Calculated properties

At the BEEF-vdW on rev-vdW-DF2 geometries level, an ordered monolayer of the alcohol C4H10O (R-OH → RO* + H*, R = butyl, H* on a surface anion) on clean alpha-Al2O3 (1-102) (remark: this kind of calculation missed its lab check; at one density or more, protons moved, so the layer isn't quite the equation's product) shows a surface coverage giving the lowest energy per molecule, out of 2.74 and 4.11 of 4.11 molecules/nm².
According to r2SCAN+rVV10 on rev-vdW-DF2 geometries, an ordered monolayer of the phosphonic acid C11H23O3P (R-PO(OH)2 → RPO3H* + ½ H2, R = undec-10-enyl) on bare Al(111) (remark: this kind of calculation missed its lab check) has an energetically most favorable coverage on a per-molecule basis (out of 3.63, 4.15 and 4.84) of 3.63 molecules/nm².
At the r2SCAN+rVV10 on rev-vdW-DF2 geometries level, an ordered monolayer of the phosphonic acid C4H11O3P (R-PO(OH)2 → RPO3H* + H*, R = butyl, H* on a surface anion) on clean rutile SnO2 (110) surface (remark: this kind of calculation missed its lab check; sensitive to the slab's thickness; at one density or more, not every molecule is bonded to the surface; at one density or more, protons moved, so the layer isn't quite the equation's product; at one density or more, a proton has passed between the heads, so the equation gives their average form) shows an energetically most favorable coverage on a per-molecule basis (out of 2.33, 3.11 and 4.66) of 2.33 molecules/nm².
At the BEEF-vdW on rev-vdW-DF2 geometries level, an ordered monolayer of C6H6O (R-OH → RO* + ½ H2, R = phenyl) on clean RuAl(110) (remark: this kind of calculation missed its lab check; r2SCAN+rVV10's magnetism here may be an artefact; at one density or more, a ring has leant over, and binds through its carbons) shows a surface coverage giving the lowest energy per molecule, out of 3.19 and 3.99 of 3.19 molecules/nm².
At the BEEF-vdW on rev-vdW-DF2 geometries level, an ordered monolayer of the alcohol C8H18O (R-OH → RO* + H*, R = octyl, H* on a surface anion) on bare m-ZrO2(-111) surface (remark: this kind of calculation missed its lab check; at one density or more, protons moved, so the layer isn't quite the equation's product) shows a surface coverage giving the lowest energy per molecule, out of 2.25 and 4.51 of 2.25 molecules/nm².
At the r2SCAN+rVV10 on rev-vdW-DF2 geometries level, an ordered monolayer of the phosphonic acid C12H11O3P (R-PO(OH)2 → RPO3H* + H*, R = biphenyl-4-yl, H* on a surface anion) on bare AlN(10-10) (remark: this kind of calculation missed its lab check; at one density or more, protons moved, so the layer isn't quite the equation's product; at one density or more, the molecules pull a cation off the surface, and may etch it) shows an energetically most favorable coverage on a per-molecule basis (out of 2.59, 3.24 and 4.32) of 3.24 molecules/nm².
According to BEEF-vdW on rev-vdW-DF2 geometries, an ordered monolayer of the thiol C18H38S (R-SH → RS* + H*, R = octadecyl, H* on a surface anion) on bare tetragonal SrTiO3(001), TiO2-ended (remark: this kind of calculation missed its lab check; at one density or more, protons moved, so the layer isn't quite the equation's product) has a surface coverage giving the lowest energy per molecule, out of 3.3 and 4.95 of 4.95 molecules/nm².
At the optB88-vdW on rev-vdW-DF2 geometries level, an ordered monolayer of the carboxylic acid C7H6O2 (R-COOH → RCOO* + H*, R = phenyl, H* on a surface anion) on clean GaN(10-10) (remark: this kind of calculation missed its lab check) shows an energetically most favorable coverage on a per-molecule basis (out of 2.43, 3.04 and 4.06) of 3.04 molecules/nm².